Simulation summary

Q: What does HSE06 give for an O₂Si≡Si• centre near the SiO2/Si(001) interface, model 2 (0.9 Å into the amorphous SiO2 from interface 1, total charge +1, reaction: Si-H + H on an anion → bare Si + H2) (remark: one path at one site in one model; the bonds that change differ from those named; the reactants have a lower arrangement; this method missed its lab check)?
A: The reactant-state energy measured from the separated neutral dangling bond, H2 in vacuum and a hole at the valence band maximum of silicon is -0.55 eV.